MgTiAu4 (space group Cmmm, #65)
functional: HSE12
density of states within about 0.2 eV of the Fermi level: 0.223 states/eV per atom

Au2InBi (space group P4/mmm, #123), -2.25% uniaxial strain along [100]
functional: HSEsol
calculated band gap: 0.0 eV